Simulation summary

revPBE predicts that orthorhombic In2O3 (diindium trioxide) (space group Pnma, #62) has a total-energy difference E − E_Ia-3 of 226.1 meV per atom.